Within r2SCAN+rVV10, K3ScSe6Tm2 (C2/m, #12) is found to have a density of states effective mass for electrons of 1.6 m0, a NC (300 K) of 4.9e+19 per cm³, a CB1–CB2 separation of 0.26 eV, an effective mass of holes of 0.66 m0, a hole DOS effective mass of 1.3 m0 and a valence band effective density of states Nv at room temperature of 3.7e+19 per cm³.

AtCl5K6 (C2/m, #12) was studied in r2SCAN+rVV10, where its density of states effective mass for electrons equals 0.41 m0, its NC (300 K) equals 6.5e+18 per cm³, its CB1–CB2 separation equals 1.93 eV, its effective mass of holes equals 8.4 m0, its hole DOS effective mass equals 6.8 m0 and its valence band effective density of states Nv at room temperature equals 4.4e+20 per cm³.

Within r2SCAN+U, Ce3CmZr4O14 (R-3m) is found to have a density of states effective mass for electrons of 0.50 m0, a NC (300 K) of 8.8e+18 per cm³, an energy of the next same-spin conduction band above the lowest conduction band of 0.33 eV, an energy separation to the opposite-spin conduction band minimum of 0.09 eV, a hole DOS effective mass of 19 m0 and a valence band effective density of states Nv at room temperature of 2.1e+21 per cm³.

Within r2SCAN+rVV10, C6H16CaN14O10 (P-1, #2) is found to have a density of states effective mass for electrons of 16 m0, a NC (300 K) of 1.7e+21 per cm³, a CB1–CB2 separation of 1.99 eV, an effective mass of holes of 2.8 m0, a hole DOS effective mass of 3.7 m0 and a valence band effective density of states Nv at room temperature of 1.8e+20 per cm³.

Rb2NbOF5 (I4mm) was studied in DFT-r2SCAN, where its density of states effective mass for electrons equals 16 m0, its NC (300 K) equals 1.5e+21 per cm³, its CB1–CB2 separation equals 0.84 eV, its hole DOS effective mass equals 38 m0, its valence band effective density of states Nv at room temperature equals 5.9e+21 per cm³ and its energy offset between the first and second valence bands equals 0.13 eV.

MgZrO3 (R-3) was studied in DFT-r2SCAN, where its density of states effective mass for electrons equals 14 m0, its NC (300 K) equals 1.3e+21 per cm³, its CB1–CB2 separation equals 0.20 eV, its effective mass of holes equals 3.8 m0, its hole DOS effective mass equals 17 m0 and its valence band effective density of states Nv at room temperature equals 1.7e+21 per cm³.

Within r2SCAN+rVV10, K2PaSc2Se6 (C2/m, #12) is found to have a density of states effective mass for electrons of 1.8 m0, a NC (300 K) of 5.9e+19 per cm³, an energy of the next same-spin conduction band above the lowest conduction band of 0.07 eV, an energy separation to the opposite-spin conduction band minimum of 0.08 eV, a hole DOS effective mass of 13 m0 and a valence band effective density of states Nv at room temperature of 1.2e+21 per cm³.

Mn2O9Sr3Zr (P-3m1, #164) was studied in r2SCAN+U, where its density of states effective mass for electrons equals 5.1 m0, its NC (300 K) equals 2.9e+20 per cm³, its energy of the next same-spin conduction band above the lowest conduction band equals 0.00 eV, its effective mass of holes equals 2.1 m0, its hole DOS effective mass equals 3.4 m0 and its valence band effective density of states Nv at room temperature equals 1.6e+20 per cm³.